[r2SCAN+rVV10] (101)-oriented alpha-cristobalite SiO2 with a silanol number of 4.9 OH/nm2 (all single silanols), reaction O-H* + SiMe2Cl2 → O-SiMe2Cl* + HCl (first ligand exchange), slab area 1.63 nm² per cell (remark: charges from the smooth valence density): net Bader charge of the reacting O at the TS = -1.54 e, net Bader charge of the reacting H at the TS = 0.71 e, net Bader charge of the reacting Si at the TS = 2.78 e, net Bader charge of the reacting Cl at the TS = -0.74 e